Calculated properties

According to ωB97X-D3(BJ), gaseous Mn(EtCp)(OH) (name: (ethylcyclopentadienyl)(hydroxo)manganese) has a Hirshfeld charge of the manganese atom of 0.43 e, a Hirshfeld charge on the EtCp ligand of -0.12 e, a net Hirshfeld charge of the hydroxide ligand of -0.31 e, a Hirshfeld atomic spin population of manganese of 4.59, a Hirshfeld spin population on the EtCp ligand of 0.26 and a spin population (Hirshfeld) of the hydroxido ligand of 0.15.